| Compound | Symmetry | System | Method | Result |
|---|---|---|---|---|
| tungsten germanide (WGe2) | Pnma, no. 62 | mobile electrons | HSE06 with spin–orbit coupling | maximum PF/τ at 300 K 2.7 ×10¹⁰ W/(m K² s); maximum PF/τ at 600 K 8.3 ×10¹⁰ W/(m K² s); maximum PF/τ at 900 K 14 ×10¹⁰ W/(m K² s) |
| intermetallic MnGa | R-3m, no. 166 | calculated at 600 K | r2SCAN meta-GGA | median mean free path Λ of thermal energy carriers 11 nm; median speed of heat-carrying phonons 2.5 km/s; median relaxation time τ of the heat carriers 3.2 ps |